DFT results

compound & space group & method & result \\
\hline
α-CdP$_{2}$ & - & DFT-r2SCAN & electron effective mass along [001] 0.49 mₑ; electron m* (∥ b) 0.63 mₑ; m$_{e}$* along a 1.0 mₑ \\
La5Sn2Te2 & Cmce & r2SCAN+rVV10 & atomic volume 32.7 Å³ per atom \\
LaRuAs$_{2}$ & I4/mmm, #139 & DFT-r2SCAN & ΔH$_{f}$ -1.01 eV/atom \\
CsCeNb$_{2}$O$_{7}$ & P4/mmm, #123 & DFT-HSE06 & magnitude of the largest Ce magnetic moment within atomic spheres 0.96 Bohr magnetons \\